gaseous SnI, name: tin monoiodide | r²SCAN-D4//ωB97X-D3(BJ) (remark: not checked against measurements) | IP_vert: 7.06 eV | adiabatic ionization potential: 7.06 eV | adiabatic EA: 1.58 eV
AlFI2_ads → AlI2_ads + F_ads on aluminum-terminated Al3Ti(110) | harmonic transition-state theory on RPBE//rev-vdW-DF2 | log10(kf/s⁻¹) at 200 °C: 8.2 | log10(kf/s⁻¹) at 300 °C: 9.0 | log10(kf/s⁻¹) at 400 °C: 9.6 | log10 of the backward rate constant in site⁻¹ s⁻¹ at 300 °C and unit coverages: 11.2 | base-10 logarithm of the reactive sticking coefficient at 300 °C: 0.0
gas-phase dissociative electron attachment e⁻ + InMe2(NSi2H6) → InMe2⁻ + NSi2H6 | B2GP-PLYP-D3(BJ)//ωB97X-D3(BJ) (remark: not checked against measurements) | reaction threshold energy from thermochemistry at 0 K: 2.58 eV
the reaction cyclo[CH(SiH2)CHCHCHCH]* → (Cp)* + SiH2* on Si-terminated CoSi2(111) | harmonic transition-state theory on r²SCAN+rVV10//rev-vdW-DF2 (remark: the same calculation in rev-vdW-DF2 missed its lab check on barriers) | log10(kf/s⁻¹) at 200 °C: 10.3 | log10(kf/s⁻¹) at 300 °C: 10.8 | log10(kf/s⁻¹) at 400 °C: 11.1 | log10 of the backward rate constant in site⁻¹ s⁻¹ at 300 °C and unit coverages: 8.1
Mo3Si (trimolybdenum silicide) (Pm-3n), substitutional aluminum impurity at the silicon site | RPBE (remark: not checked against measurements) | formation energy relative to the most stable Al site in the extreme Mo-rich limit, where a native defect has zero formation energy: 0.00 eV | formation energy relative to the most stable Al site in the extreme Si-rich limit, where a native defect has zero formation energy: 0.59 eV | relative formation energy of Al (most stable site = 0) at chemical potentials midway between the two limits: 0.00 eV
Mg5In2 (Ibam), r²SCAN meta-GGA geometry, axes labelled b, a, c from longest to shortest | HSE | ballistic-limit conductance per cross-sectional area, current crossing the (001) plane: 0.434 ×10¹⁵ S/m² | ballistic-limit conductance per cross-sectional area, current crossing the (100) plane: 0.450 ×10¹⁵ S/m² | ballistic-limit conductance per cross-sectional area, current crossing the (010) plane: 0.498 ×10¹⁵ S/m² | ballistic-limit conductance per cross-sectional area, current crossing the (110) plane: 0.471 ×10¹⁵ S/m² | ballistic-limit conductance per cross-sectional area, current crossing the (101) plane: 0.457 ×10¹⁵ S/m² | ballistic-limit conductance per cross-sectional area, current crossing the (011) plane: 0.444 ×10¹⁵ S/m²
methylated amorphous SiO2 with 2.8 × 10¹⁴ Si-CH3/cm² and 1.4 × 10¹⁴ OH/cm² (SiOCH model), reaction O-[C4H12NSi]* + Ta(NMe2)5 → O-Ta(NMe2)4* + [C4H12NSi]NMe2 (Ta(NMe2)5 = pentakis(dimethylamido)tantalum) at a full inhibitor layer of bis(dimethylamino)dimethylsilane (bound by SiMe2(NMe2)2 + H* → SiC4H12N* + C2H7N; 0.7 per nm²), surface cell area 1.45 nm² | optB88-vdW//r²SCAN+rVV10 (remark: not checked against measurements; one patch of a glass that a learned potential made; the slab may have a lower form) | reaction energy from the separated reactants to the adsorbed products: -0.74 eV | ΔEr for non-interacting reactants going to non-interacting products: -0.41 eV
amorphous GaZnO_x (Ga/Zn = 5/1), 12 O atoms (those within 4 Å of the defect) at an O vacancy (charge 0; the missing O was bonded to 2 Ga and 2 Zn; nearest metals Zn at 1.6 Å, Ga at 1.6 Å, Zn at 2.2 Å, Ga at 2.3 Å and Ga at 3.2 Å) | r²SCAN (remark: not checked against measurements; a learned potential made the glass) | average initial-state O 1s core-level binding energy shift relative to the same atoms in the defect-free structure: 0.00 eV
Al vacancy on Al-terminated L12 Al3Sc(210), ideal bulk truncation, energetically most favorable termination | r²SCAN + transition-state theory with r²SCAN vibrations (remark: this method missed its lab check on pure metals' adatoms; its lowest form is 2 × Al vacancy plus Al adatom; a lower path may exist; a lower form of the defect may exist; uses lower magnetic states in which it wasn't relaxed; this ideal face wouldn't be stable in equilibrium) | log10 of the defect diffusivity perpendicular to [001] in cm²/s at 300 °C: -13.8
the gas-phase protolysis CoCp2 + HI → CoCpI + CpH | PBE0-D3(BJ)//ωB97X-D3(BJ) (remark: the same calculation in ωB97M-V missed its lab check on transition metals' reaction enthalpies) | ΔH of reaction at 298 K: -28.4 kJ/mol
InN (indium nitride), hydrogen at an interstitial site | DD-RSH-CAM | r_min(H–N), charge state q = +1: 1.02 angstrom
amorphous indium gallium zinc oxide with an atomic ratio of In:Ga:Zn = 1:1:2, O atom (bonded to 2 In, 1 Ga and 1 Zn; to 1 In, 1 Ga and 1 Zn without the defect; 2.96 Å from the defect) at an O vacancy holding two H (charge 0; as two H on metals; the missing O was bonded to 1 In, 1 Ga and 2 Zn; nearest metals In at 1.9 Å, Zn at 2.4 Å, Zn at 2.4 Å, Ga at 2.7 Å and Zn at 3.4 Å) | LAK on r²SCAN geometries (remark: such values missed their lab check; a learned potential made the glass; includes a lasting rearrangement of the glass) | ¹⁷O NMR quadrupolar coupling parameter C_Q: 1.50 MHz
the aqueous cleavage of the Si-Si bond of Si(SiH3)2(OH)-SiH3 (a cluster model of silicon) by HF2⁻, 2 further explicit waters, etchant at 1 mol/L, associative path | ωB97M-V/C-PCM//B3LYP-D4 (remark: this method missed its lab check) | ΔG‡ at 25 °C (maximum rise in G from the reactants or any prior minimum): 70.4 kJ/mol | log10 of the per-bond transition state theory rate in s⁻¹ at 25 °C in 1 M etchant: 0.5
bixbyite scandium oxide, nitrogen–vacancy complex (N_O–V_Sc), charge +2, C1 symmetry, local vibrational mode: the 3rd highest of 3 | HSE06 at r²SCAN's lattice (remark: its lab check passed, but had no case like this) | harmonic vibrational frequency: 845 cm-1
OH adsorbed on Mo(110), supercell area of 1.12 nm² | RPBE//rev-vdW-DF2 (remark: at best metastable in rev-vdW-DF2) | average formation energy per adsorbate at a coverage of 15.2 nm⁻², relative to gas-phase H2O and H2: -0.50 eV
amorphous indium gallium zinc oxide with an atomic ratio of In:Ga:Zn = 2:1:1, In atom (neighbours O at 2.10, 2.11, 2.20 and 2.22 Å; H at 1.80 Å; nearest metal In at 3.28 Å; 1.8 Å from the defect) at an O vacancy holding one H (charge +1; as H on metal; the missing O was bonded to 3 In and 1 Zn; nearest metals In at 1.9 Å, In at 2.5 Å, Zn at 2.6 Å, In at 2.7 Å and In at 3.3 Å) | r²SCAN (remark: not checked against measurements; a learned potential made the glass; includes a lasting rearrangement of the glass; without the cell's charged background, about 0.2 eV higher per unit of positive charge; with the core hole its sign may differ) | In 1s binding energy shift in the initial-state approximation, relative to the In mean in the pristine film: 0.07 eV | ΔEB(In 1s, initial state) with respect to the same site in the defect-free cell: 0.18 eV